Calculations on C on O's site with added F near the interface of amorphous SiO2 on amorphous InGaZnO4 (model 2) (6.6 Å into the amorphous InGaZnO4 from interface 1) with TASK (remark: one site in one model; includes a wider rearrangement of the stack; an unsure charge correction; the same calculation in HSE06 missed its lab check) yield a transition level above valence band of amorphous InGaZnO4 (+5/+3) of 1.45 eV.

With HSE06, we obtain for nitrogen on the oxygen site near the interface of a-Al2O3 on a-InGaZnO4 (6.5 Å into the amorphous InGaZnO4 from interface 1) (remark: one site in one model; a metastable level; the glass itself may hold the carrier; includes a wider rearrangement of the stack; a lower state of another sort isn't counted; an unsure charge correction; its depth differs with its charge; this method missed its lab check) a transition level above valence band of amorphous InGaZnO4 (+6/+5) of 0.39 eV and a transition level above valence band of amorphous InGaZnO4 (+5/+4) of 2.18 eV.